First-principles data

- Sr₃Al₂N₄ (strontium aluminum nitride) [Pnma, No. 62]: r2SCAN meta-GGA theoretical energy band gap 2.79 eV
- Au₂SnO₄ (gold tin oxide) [P1, No. 1]: r2SCAN+rVV10 theoretical energy band gap 0.00 eV
- CaRu₂Se₅ (calcium ruthenium selenide) [Cmc2₁, No. 36]: r2SCAN meta-GGA theoretical energy band gap 0.56 eV
- KSr2Be2(BC4O12)(CO3)2 [C2]: r2SCAN meta-GGA theoretical energy band gap 5.97 eV
- Mg₃VN₂Se₂ [P2₁/c, No. 14]: r2SCAN+rVV10 theoretical energy band gap 0.21 eV
- rubidium polyphosphate [P2₁2₁2₁, No. 19]: an optimally tuned hybrid with spin-orbit coupling theoretical energy band gap 9.48 eV
- CuFe₃O₆ (copper iron oxide) [Ia3̄, No. 206]: HSE06 hybrid DFT theoretical energy band gap 1.62 eV
- Na₂VMnH₆ (sodium vanadium manganese hydride) [Fm3̄m, No. 225]: r2SCAN meta-GGA theoretical energy band gap 1.37 eV